Computed values

O2 on Cl-precovered Rh(111) (4.0 Cl/nm²), 1.01 nm² of surface per periodic cell
functional: rev-vdW-DF2
nearest surface Rh distance from adsorbate O: 1.96 Å
intra-adsorbate O–O bond length: 1.38 Å